{"compound": "tetragonal Ag₂Au", "space_group": "I4₁/amd, no. 141", "system": "neutral silver on the gold site (Ag_Au), Ag-rich limit, 24-atom supercell", "method": "r2SCAN", "formation energy [eV]": -0.04}
{"compound": "tetragonal MoW₃", "space_group": "P4/mmm, no. 123", "system": "neutral tungsten vacancy (V_W) (next to 4 Mo and 4 W), W-rich limit, 32-atom supercell", "method": "PET-OMat-S (machine-learned potential)", "formation energy [eV]": 3.19}